Simulation summary

Ag8Au3 (1 0 0) [C2/m], film thickness 8.7 Å
functional: EAM (force field)
surface energy per unit area: 1.06 J m-2

Ga7P3As4 [R3], Hg substituting for Ga (Hg_Ga) (site 3 of 3), substituted fraction x = 1/14
functional: DFT (PBEsol)
energy of substitution: 1.70 eV

RbSO4F [P-1], P substituting for O (site 4 of 4), 1 in 16
functional: r2SCAN+rVV10
remark: doubtful: it includes the strain energy of another functional's geometry
energy of substitution: -0.21 eV

rock-salt MnN [Fm-3m], Bi substituting for Mn (Bi_Mn), substituted fraction x = 1/16
functional: r2SCAN meta-GGA
remark: not the ground state; doubtful
total spin magnetic moment of the cell: 57.02 μ_B

SnC6Si [I-4]
functional: PET-OMat-S (machine-learned potential)
volume per atom: 9.0 Å^3/atom

In3SeF7, O substituting for F (O_F) (site 1 of 3) in a sheet, substituted fraction x = 1/21
functional: r2SCAN+rVV10
remark: doubtful
workfunction: 7.58 eV

GaAl2PSb2 [Cm], (010) surface, 10.5 Å film
functional: WC
calculated energy band gap: 0.68 eV

In4CdSb4Se [Cm], neutral Sb monovacancy (V_Sb) (site 1 of 4), 30-atom cell, μ_i = μ_i(pure element)
functional: DFT-LDA
remark: doubtful: it includes the strain energy of another functional's geometry
defect formation enthalpy ΔH_f: 2.46 eV

Nb5Si3 [Fmmm], W substituting for Nb (4-fold site), 1 in 20
functional: HSE03
D(E) averaged from about 0.4 eV below to about 0.4 eV above E_F: 0.380 states/eV per atom

Np4SO3 [Pm-3m], Se substituting for S (Se_S), substituted fraction x = 1/4
functional: DFT (PBEsol)
unit-cell parameter a: 4.989 Å
average distance from the impurity site to the 6 nearest atoms: 2.552 Å
relative change in volume per atom: 1.710 %

Sc4CN [P2/m], neutral Sc vacancy (next to 1 C and 2 N), 24-atom cell
functional: r2SCAN meta-GGA
mean radial shift ⟨Δr⟩ of the defect's first neighbours (negative if inward): 0.216 Å
largest displacement of a host atom: 0.253 Å

Zn4SSe3 [Cm], (010) surface, 7.9 Å film
functional: r2SCAN+D4+SOC
remark: doubtful: it includes the strain energy of another functional's geometry
surface energy per unit area: 0.53 J m-2